DFT results

gas-phase reaction CH3C(CH2)CH3 → CH3C(CH2)CH2 + H by ωB97M(2)//PBE0-D3(BJ) => reaction enthalpy ΔrH at T = 298 K 375.2 kJ/mol
oxidative addition RhCl(CO)(g) + CH4(g) → RhH(CH3)Cl(CO)(g) by ωB97M-V//ωB97X-D3(BJ) (remark: this method missed its lab check on transition metals' reaction enthalpies) => enthalpy change of the reaction at 298 K -35.5 kJ/mol, molar Gibbs energy change on reaction at 100 °C and a pressure of 1 bar 11.9 kJ/mol, molar Gibbs energy change on reaction at 200 °C and a pressure of 1 bar 24.3 kJ/mol, molar Gibbs energy change on reaction at 300 °C and a pressure of 1 bar 36.5 kJ/mol, molar Gibbs energy change on reaction at 400 °C and a pressure of 1 bar 48.5 kJ/mol
gas-phase reaction Ta(NEt)(OtBu)3 → Ta(NEt)(OH)(OtBu)2 + Me2C=CH2 by ωB97M(2)//PBE0-D3(BJ) (remark: not checked against measurements) => reaction enthalpy ΔHr at T = 298 K 82.3 kJ/mol
the gas-phase insertion MoO2F2 + SiH2 → MoO2(SiH2F)F by r²SCAN-D4//ωB97X-D3(BJ) (remark: the same calculation in ωB97M-V missed its lab check on transition metals' reaction enthalpies; a species has a lower, rearranged form) => enthalpy change of the reaction at 298 K -238.0 kJ/mol